Computed values

r2SCAN gives a Ga atom (bonded to 4 O; 3.22 Å from the defect) at interstitial H (charge -1; as H on metal; nearest metals Ga at 1.6 Å, Zn at 1.8 Å, Ga at 3.0 Å, Ga at 3.1 Å and Ga at 3.2 Å) in amorphous Ga-Zn oxide (Ga:Zn = 2:1) (remark: not checked against measurements; a learned potential made the glass; usually not the lowest form at this charge; includes a lasting rearrangement of the glass; without the cell's charged background, about 0.2 eV higher per unit of positive charge; with the core hole its sign may differ) a Ga 1s XPS binding energy shift (initial-state approximation) referenced to the mean of all Ga sites in the defect-free film of 0.11 eV and an initial-state ΔBE(Ga 1s) vs. the same atom without the defect of 0.07 eV.

r2SCAN predicts that an O atom (bonded to 1 Ga and 2 Zn at 1.84 to 2.01 Å) in amorphous In-Ga-Zn oxide (In:Ga:Zn = 1:1:4) (defect-free, quenched sample 5) (remark: such values missed their lab check; a learned potential made the glass) has an oxygen-17 quadrupolar coupling C_Q of 5.28 MHz and an electric field gradient asymmetry parameter of 0.81.

RPBE + transition-state theory with r²SCAN vibrations gives tetragonal molybdenum disilicide (I4/mmm) (0.2 at% Si above stoichiometry) (remark: the same calculation in r2SCAN missed its lab check on diffusion in compounds; a lower path may exist; may not be converged with the cell's size) an activation energy for net-transport (non-tracer) diffusion of Mo in the basal plane at 300 °C of 4.10 eV, a log10[D_Mo (cm² s⁻¹)] for net mass transport, not tracer diffusion, at 100 °C, ⊥ c of -59.2, a log10[D_Mo (cm² s⁻¹)] for net mass transport, not tracer diffusion, at 300 °C, ⊥ c of -39.8 and a log10[D_Mo (cm² s⁻¹)] for net mass transport, not tracer diffusion, at 400 °C, ⊥ c of -34.5.

DD-r²SCAN predicts that the Mg–Mg complex (MgHf–MgHf) in monoclinic hafnium oxide (P21/c) (most favourable atomic arrangement for each defect charge) (remark: not checked against measurements) has a minimum eigenvalue of the elastic dipole tensor P(q = -2), electron chemical potential at the VBM (positive for a defect that expands the host) of -8.5 eV, a middle principal elastic dipole moment at charge -2, Fermi level at VBM (sign convention: positive expands the crystal) of -0.6 eV and a highest principal component of the elastic dipole tensor, P_max (charge state -2, Fermi level at the valence band maximum, positive for expansion of the host) of 9.3 eV.

r2SCAN predicts that an O atom (bonded to 4 Ga; 2.68 Å from the defect) at an O vacancy (charge 0; the missing O was bonded to 1 In and 2 Ga; nearest metals Ga at 1.4 Å, In at 2.0 Å, Ga at 2.7 Å, Ga at 2.9 Å and Ga at 3.3 Å) in amorphous In-Ga mixed oxide with a molar In-to-Ga ratio of 1:5 (remark: not checked against measurements; a learned potential made the glass; with the core hole its sign may differ) has an O 1s XPS binding energy shift (initial-state approximation) referenced to the mean of all O sites in the defect-free film of 0.15 eV and an initial-state ΔBE(O 1s) vs. the same atom without the defect of 0.12 eV.

r2SCAN predicts that a Ga atom (bonded to 4 O at 1.84 to 1.89 Å) in amorphous In-Ga oxide (In:Ga = 1:1) (defect-free, quenched sample 8) (remark: such values missed their lab check; a learned potential made the glass) has a C_Q (e²qQ/h) of ⁷¹Ga of 19.2 MHz and an electric field gradient asymmetry parameter of 0.35.

rev-vdW-DF2//r²SCAN+rVV10 gives S-covered TiN(100) at a coverage of 16.8 S atoms/nm², starting from the clean surface (lateral cell area of 0.71 nm²) (remark: a rebuilt layer, which a real surface needn't reach; the slab may be too thin) a Φ of 4.99 eV and a modification-induced work function change, ΔΦ of 1.81 eV.

transition-state theory with Eckart tunneling on ωB97M-V//ωB97X-D3(BJ) predicts that the reaction of MoCl3F3 with HCl to form MoCl4F2 and HF in the gas phase (remark: this method missed its lab check on rates) has a log10 k at 100 °C (high-pressure limit, k in cm³ molecule⁻¹ s⁻¹) of -24.9, a log10 k at 200 °C (high-pressure limit, k in cm³ molecule⁻¹ s⁻¹) of -22.6, a log10 k at 300 °C (high-pressure limit, k in cm³ molecule⁻¹ s⁻¹) of -21.0 and a log10 k at 400 °C (high-pressure limit, k in cm³ molecule⁻¹ s⁻¹) of -19.8.

PBEsol ΔSCF on r²SCAN+rVV10 geometries gives an F atom (bonded to 2 Al of the surface; F-surface Al 1.75 to 1.78 Å) of reacted F2 (split into 2 × F (on Al)) on a-Al2O3 (7.2 F/nm²) (at a coverage of 0.90/nm²) (remark: not checked against measurements; one small patch, and a learned potential made the glass; the surface is metastable, as it has a lower form; other products may be lower) a F 1s core-level shift (CLS) from F bonded to F in the free F2 molecule of -1.98 eV.

RPBE//r²SCAN+rVV10 predicts that the reaction SiH2CH3* + H* → SiH2* + CH4(g) (elimination from an adsorbed fragment; the group's CH3 leaves with the other site's H) at two bonded surface atoms (Ge-SiH2CH3 and Ge-H) on otherwise H-covered Ge(110) (1.36 nm² cell) (remark: not checked against measurements) has a forward activation energy, maximum minimum-to-transition-state rise of 2.42 eV.

LAK on r²SCAN geometries predicts that an O atom (bonded to 3 In and 1 Zn; 3.72 Å from the defect) at interstitial H (charge -1; as a hydroxyl; nearest metals Zn at 2.4 Å, Zn at 2.5 Å, In at 2.7 Å, In at 3.0 Å and Zn at 3.1 Å) in amorphous 5:1:3 indium-gallium-zinc oxide (remark: such values missed their lab check; a learned potential made the glass; it may ionize in a larger cell; metals trap two of the electrons, and in HSE06 such forms are almost never as stable as charge +1) has an oxygen-17 quadrupolar coupling C_Q of 1.58 MHz.

B2GP-PLYP-D3(BJ)//ωB97X-D3(BJ) gives the gas-phase dissociative electron attachment e⁻ + Mg(OH)(dmap) → Mg(dmap)⁻ + OH (dmap: 1-dimethylamino-2-propoxo) (remark: not checked against measurements) a thermochemical reaction threshold ΔE(0 K) of 4.34 eV.